Calculations on Mn3Pd2Au(010) [Cmmm, #65] (6.0 Å thick film) with PBEsol yield a magnetic moment of 2.25 μB/atom.
With r2SCAN, we obtain for Bi2GaAlSb4 [I-42m] a calculated density of 5.784 g/cm3, a ⟨dNN⟩ of 2.781 Å, a cell length a of 6.386 Å, a length of lattice vector c of 14.10 Å and a mean Bi–neighbor distance (4 nearest neighbors) of 3.058 Å.
Calculations on Ni2B(101) [I4/mcm, #140] (6.4 Å thick film) with PBE+rVV10L (remark: doubtful: it includes the strain energy of another functional's geometry) yield a γ_surf of 2.62 J m-2.
With PBE, we obtain for a neutral Ru vacancy (site 2 of 3) in Ru5Pt [P-6m2] (under +1.5% of biaxial strain in the (0001) plane, 24-atom cell, Ru-rich) a defect formation energy of 3.04 eV.